compound & symmetry & method & mean atomic volume [A^3/atom] \\
\hline
Ca7ZnSc16Se32 & C2/m & r2SCAN & 25.1 \\